Simulation summary

crystal & symmetry & method & bulk modulus K [GPa] \\
\hline
wurtzite-derived Mg$_{2}$SbN$_{3}$ & - & r²SCAN & 125 \\
La$_{2}$AgGaTe$_{5}$ & Cmc2$_{1}$, orthorhombic & r²SCAN+rVV10 & 48 \\